Calculated properties

Crystal  Symmetry  System  Theory  Remark  Result
3C-gallium(III) phosphide  -  pair made of an interstitial hydrogen atom and a phosphorus vacancy, lowest-energy configuration for each charge state  DD-r2SCAN  not checked against measurements  lowest principal value of the elastic dipole (positive if it expands the crystal) (charge 0) -13.1 eV; middle principal value of the elastic dipole (positive if it expands the crystal) (charge 0) -9.9 eV; highest principal value of the elastic dipole (positive if it expands the crystal) (charge 0) 2.5 eV
two layers of pseudomorphic Ir on Ru(0001)  -  -  RPBE  the added element's arrangement is assumed  work function 5.4 eV
gas-phase reaction [B(OH)3]2 → 2 B(OH)3  -  -  a collision-limit estimate on ωB97M-V//PBE0-D3(BJ)  not checked against measurements; the dimer is a loose pair  log10 of an upper bound on the high-pressure rate constant in s⁻¹ (200 °C) 12.9
amorphous TiO2 with 4.1 OH per nm²  -  H2O adsorbed on a full inhibitor layer of aniline (bound by aniline + OH* → C6H6N* + H2O; 2.7 per nm²), 1.46 nm² cell  rev-vdW-DF2//r2SCAN+rVV10  r2SCAN+rVV10 missed its lab check on layers' densities and losses; one patch of a glass that a learned potential made  molecular adsorption energy (negative if bound) -0.57 eV
Al₂O₃ on the As-terminated In₀.₅Ga₀.₅As(001) surface  -  O atom (bonded to 3 Al at 1.76 to 1.88 Å; 4.9 Å into the amorphous Al2O3 from the interface) in a stack  HSE06 ΔSCF  atoms' shifts narrowly missed their lab check; one small model of the interface; the alloy is an ordered stand-in  core-level O 1s binding-energy shift (relative to the mean line inside the amorphous Al2O3) -0.61 eV
Pd at the Cu(111)/β-Si₃N₄(0001) coincidence interface  -  most favourable interstitial site, a single solute atom per 0.50 nm², 9:1 in-plane cell ratio, misoriented by 0°, Si₃N₄ strained -0.3%/-0.3%  r²SCAN  not checked against measurements; an idealized interface, with no sites tried inside the Si3N4  segregation energy from a substitutional site in bulk Cu (negative if bound) 0.92 eV
wurtzite GaN with oxygen substituted on 6.25% of anion sites and a compensating cation-vacancy concentration of 2.08% of cation sites  -  unstrained single-domain Ga₄₇N₄₅O₃ supercell  PBEsol  not checked against measurements  elastic constant C11 327 GPa; elastic constant C12 122 GPa; elastic constant C13 89 GPa; elastic constant C33 359 GPa; elastic constant C44 86 GPa
the gas-phase reaction [SnI2]2 → 2 SnI2  -  -  a collision-limit estimate on CCSD(T)//PBE0-D3(BJ)  not checked against measurements  log10 of an upper bound on the high-pressure rate constant in s⁻¹ (200 °C) 7.3; log10 of an upper bound on the high-pressure rate constant in s⁻¹ (300 °C) 9.4; log10 of an upper bound on the high-pressure rate constant in s⁻¹ (400 °C) 10.9
Ga-site-doped InGaZnO₄ (R3m, Nb/(Nb + Ga) = 6.25 at.%, N_Nb = 7.7×10²⁰ cm⁻³)  -  layered Ga/Zn ordering, periodically repeated neutral impurities of Cs symmetry, r2SCAN lattice of the pure host crystal, spin-orbit coupling not included  LAK on r2SCAN geometries  not checked against measurements  calculated band gap of the undoped host 1.978 eV
unsupported 5-cation-layer HfO₂ (101) slab cleaved from the tetragonal P42/nmc phase  -  planes indexed using lattice constants 3.6, 3.6, 5.2 Å, after adsorption of 2 H₂O on each face of the 45 Å² cell  r2SCAN+rVV10  not checked against measurements; it may have no barrier to the lower form; sensitive to the arrangement of H; only metastable; the k-mesh can miss a band edge  ionisation energy (mean of both faces) 6.92 eV; electron affinity (mean of both faces) 2.08 eV; calculated band gap (counting any surface states) 4.8 eV
3-atom Rh cluster on β-Si₃N₄(101̄0) with 4.5 NH₂ and 4.5 NH per nm²  -  best structure from the search, no reaction with the substrate  r2SCAN+rVV10  this method missed its lab check; may include a change of the surface itself; the flat form isn't level  energy per atom relative to the bulk metal 2.85 eV; binding energy per atom against free atoms (positive if bound) 2.94 eV
w-AlN:In with In at 8.33% of cation sites  -  (0001) film, -2% biaxial strain, one Al₄₄In₄N₄₈ SQS, lowest-barrier unconstrained switching path found, 48 f.u.  r2SCAN+rVV10  not checked against measurements  switching barrier 100.7 meV per formula unit
InCl3 adsorbed on bare Mo(110)  -  coverage 0.89 per nm², reacted: split into In (on Mo) and 3 × Cl (on Mo), 3 In-Cl bonds opened  rev-vdW-DF2  the same calculation in r2SCAN+rVV10 missed its lab check; counts from the monomer, though the vapour can be largely dimers  reactive adsorption energy from the gas (negative if exothermic) -6.10 eV
Cr3Si-type SnMo₃  -  at the r2SCAN equilibrium geometry  LAK  -  product ρλ of resistivity and mean free path (constant mean free path) 9.84 ×10⁻¹⁶ Ω m²
diamond cubic silicon  Fd3̄m  pair made of an interstitial oxygen atom and a silicon vacancy, defect charge -1, electron spin 1/2, point symmetry close to C_2v  PBEsol on HSE06 geometries  -  net spin on all the O atoms 0.02 electrons; net spin on all the Si atoms 0.98 electrons
single gas-phase pair of neutral H and Ag atoms  -  lowest-lying state found, classical elastic scattering, repulsive part of the interaction, vs. relative kinetic energy  scalar-relativistic Hartree-Fock  not checked against measurements  momentum-transfer cross section (at 100 eV) 1.03 Å²; momentum-transfer cross section (at 300 eV) 0.513 Å²; momentum-transfer cross section (at 1000 eV) 0.188 Å²; momentum-transfer cross section (at 3000 eV) 0.0601 Å²
Hf₀.₅Zr₀.₅O₂ (polar orthorhombic Pca2₁) doped with Sc on 12.5% of the cation sublattice and charge-balanced by vacancies on 3.12% of O sites  -  (001) film, εxx = εyy = 0%, single SQS cell (Hf₁₄Zr₁₄Sc₄O₆₂)  r2SCAN+rVV10  not checked against measurements  lattice constant a 5.216 Å; lattice constant b 5.044 Å; lattice constant c 5.084 Å
amorphous InGaZnO₄  -  O atom (bonded to 2 Ga and 1 Zn; to 2 Ga and 2 Zn without the defect; 3.70 Å from the defect) at an O vacancy (charge 0; the missing O was bonded to 1 In, 1 Ga and 2 Zn; nearest metals Zn at 1.5 Å, Ga at 2.0 Å, Zn at 2.3 Å, In at 2.9 Å and Ga at 3.3 Å)  LAK on r2SCAN geometries  such values missed their lab check; a learned potential made the glass  quadrupole coupling C_Q of ¹⁷O 2.32 MHz
gaseous ReO(NH2)⁻  -  doublet, anion of: amidooxorhenium  ωB97X-D3(BJ)  a ground state's spin is unsure  Hirshfeld charge on the Re atom -0.30 e; Hirshfeld charge on the O atom -0.44 e; Hirshfeld charge on the amido ligand -0.26 e; Hirshfeld spin population on the Re atom 1.02; Hirshfeld spin population on the O atom -0.02; Hirshfeld spin population on the amido ligand 0.00
I4/mmm Pt2Si(112) with one adsorbed H atom per cell  -  simulation cell covering 137 Å² of surface  LAK + Boltzmann transport  the same calculation in r2SCAN missed its lab check on pure metals  diffuseness 1 - p of electron scattering (share of drift momentum lost, 0 if specular) 0.851; added resistivity times thickness per surface of a thick film (averaged over current directions) 25.51 μΩ cm nm; added resistivity times thickness per surface of a thick film (current along [11-1]) 22.00 μΩ cm nm; added resistivity times thickness per surface of a thick film (current along [1-10]) 28.99 μΩ cm nm; diffuse-scattering cross-section per defect 6.9 Å²; rise in resistivity times thickness over the clean surface's, scaled to one defect per nm² 2.08 μΩ cm nm
SiH₂Cl on Ni/Si-terminated NiSi(111) with preadsorbed Cp (1.9 nm⁻²)  -  supercell area of 1.54 nm²  r2SCAN+rVV10//rev-vdW-DF2  the same calculation in rev-vdW-DF2 missed its lab check on clean surfaces; the clean surface's cell may differ in width  change in adsorption energy from the clean surface (positive if weaker) -0.05 eV
initially bare Si0.5Ge0.5(100), with buckled dimers (p(2×2)), after adsorbing 6.5 HF per nm²  -  1.23 nm² supercell  HSE06//r2SCAN+rVV10  a rebuilt layer, which a real surface needn't reach; one random arrangement of the alloy; r2SCAN+rVV10 missed its lab check on level shifts  highest occupied level of the slab's upper half (relative to vacuum) -6.17 eV; lowest unoccupied level of the slab's upper half (relative to vacuum) -4.16 eV
borosilicate glass with four B to 15 Si (modelled as Si30B8O72)  -  reaction Si-O + HF → Si-F + H-O of one molecule with one Si-O bond, at one 1.62 Å bond picked for a low transition state, with the attacked Si bonded to 4 O, and the leaving O to 2 Si at an angle of 130° to the bond  r2SCAN+rVV10  the glass is a bond-switching model  zero-point correction to the energy of the molecule beside the bond before it reacts (relative to the free gas and the empty glass) 0.08 eV
acidic hydrolysis of the SiC or SiCO cluster model Si(OH)₃-CH₂SiH₃ at its Si–C bond by H₃O⁺ in the aqueous phase  -  no further explicit waters, etchant at 1 mol/L, direct path with no adduct  ωB97M-V/SMD//B3LYP-D4  this method missed its lab check; with so few waters the separated reactants lie too high, so the etchant seems too reactive  gas-phase electronic part of the Gibbs energy barrier at 25 °C 94.2 kJ/mol; continuum solvation part of the Gibbs energy barrier at 25 °C 36.9 kJ/mol; zero-point part of the Gibbs energy barrier at 25 °C -9.5 kJ/mol; thermal enthalpy part of the Gibbs energy barrier at 25 °C -1.2 kJ/mol; entropic (-TΔS) part of the Gibbs energy barrier at 25 °C 3.4 kJ/mol